First-principles data

DFT (r2SCAN) run on orthorhombic Ru3CoAl4 (Cmmm) finished: formation enthalpy = -0.68 eV/atom
hybrid DFT (HSE06) run on orthorhombic Ag2Se3 (Immm) finished: formation enthalpy = 0.11 eV/atom
WC run on orthorhombic Al4B3Sb7 (Imm2) (remark: doubtful: it includes the strain energy of another functional's geometry) finished: formation enthalpy = 0.19 eV/atom
DFT-LDA run on tetragonal Mg2ZnS2Se (I4mm) finished: formation enthalpy = -1.15 eV/atom
DFT (PBEsol) run on CaIn2SnO6 (R-3) finished: formation enthalpy = -1.98 eV/atom
DFT (PBEsol) run on trigonal Pb5ZnS3Te3 (P3m1) finished: formation enthalpy = -0.39 eV/atom
PET-MAD-S 1.6 (machine-learned potential) run on trigonal AlGeSb (P-3m1) finished: formation enthalpy = -0.02 eV/atom
DFT-LDA run on Co2FePd (P4/nmm) finished: formation enthalpy = 0.05 eV/atom
DFT (PBEsol) run on Zr2Ti2Ge3 (C2/m) finished: formation enthalpy = -0.40 eV/atom
r2SCAN+rVV10 run on monoclinic BaSn2O3 (C2/c) (remark: doubtful: it includes the strain energy of another functional's geometry) finished: formation enthalpy = -2.07 eV/atom
DFT (r2SCAN) run on orthorhombic PtNiCuAl (Pmmm) finished: formation enthalpy = -0.59 eV/atom
DFT (r2SCAN) run on orthorhombic InGa2AlSb4 (Ama2) finished: formation enthalpy = -0.22 eV/atom